Calculated properties

1. RhCu [P4/mmm, tetragonal]: GGA-PBEsol crystallographic density D_x 10.96 g/cc, mean nearest-neighbour distance 2.605 Å, mean separation ⟨d⟩ between rhodium and its 12 closest neighbors 2.613 Å, mean separation ⟨d⟩ between copper and its 12 closest neighbors 2.613 Å
2. MoCrRe2O12 [I4/mmm, tetragonal]: GGA-PBEsol crystallographic density D_x 5.759 g/cc, mean nearest-neighbour distance 1.833 Å, length of lattice vector a 5.251 Å, lattice parameter c 14.90 Å, mean separation ⟨d⟩ between molybdenum and its 6 closest neighbors 1.909 Å, mean separation ⟨d⟩ between chromium and its 6 closest neighbors 1.826 Å